Calculations on the (103) surface of ThCr2Si2-type LuIr2Si2 [I4/mmm] with r2SCAN+rVV10 yield a surface energy per unit area of 2.2 J/m2.

Calculations on the (111) facet of CsCl-type AgLa [Pm-3m] with r2SCAN meta-GGA yield a surface energy per unit area of 0.9 J/m2.